Calculations on the reaction Rh(CH2CHCHCH)(Cp)* → Rh(Cp)* + CH2CHCHCH* on Rh(111) with rev-vdW-DF2 yield a rhodium-carbon distance in the activated complex (bond being broken) of 2.63 angstrom, an imaginary frequency of the transition state (magnitude, rigid slab) of 87 cm-1, a q_Bader(ads) at the TS of -0.02 e and a ZPE correction to the forward barrier of -0.04 eV.